Calculated properties

- ZnSnSbP [Cc, #9]: G0W0 with spin-orbit coupling calculated band gap Eg 0.75 eV
- Bi15Sc16OsO48 [P1]: r²SCAN calculated band gap Eg 0.83 eV
- Bi4As2Se3 [P-3m1, #164]: HSE calculated band gap Eg 0.41 eV
- MgCdSe2 [P-4m2, #115]: an optimally tuned hybrid with spin-orbit coupling calculated band gap Eg 3.12 eV